First-principles data

* FeCo3Ni2 (space group Amm2): EAM (force field) (remark: without LO-TO splitting) maximum zone-center phonon frequency (no LO-TO splitting) 311 cm^-1
* tetragonal FeRh$_4$Zn$_2$Sn (space group P4/mmm, tetragonal): PBEsol mean density of states in a window of roughly ±0.2 eV centred on E$_F$ 0.237 states/eV per atom, spin polarisation near the Fermi level -15.47 %, maximum atom-resolved spin moment 3.201 μ_B, spin-orbit-induced magnetic anisotropy energy (positive for an easy axis) -0.072 meV per atom, E$_{MCA}$/V (easy axis positive) -0.826 MJ/m³, orbital magnetic moment of the most magnetic element 0.065 μ_B
* monoclinic gallium(III) arsenate (space group P2$_1$/c, monoclinic): vdW-DF-cx directionally averaged hole effective mass (harmonic mean) 1.366 m₀
* monoclinic MnPt$_2$Co$_3$ (space group C2/m, monoclinic), +1.5% axial strain along [010] at fixed cross-section: HISS calculated VBM–CBM gap 0.00 eV
* C22H8S6 (space group P-1), at 0.5 GPa: rVV10 (remark: doubtful: the cell isn't fully relaxed) directionally averaged hole effective mass (harmonic mean) 3.905 m₀
* BaZn2O3 (space group Immm): rigid-ion Morse (force field) (remark: doubtful: it relaxed to a cell whose proportions differ from the given one's by over 8%; without LO-TO splitting) maximum zone-center phonon frequency (no LO-TO splitting) 644 cm^-1
* Zr3Sc3Rh4In6 (space group Amm2): SCAN+rVV10 V/N 19.5 Å3/atom
* tetragonal Na$_2$CdGeS$_4$ (space group I$\bar{4}$2m, tetragonal): HSE06 formation energy -0.84 eV atom⁻¹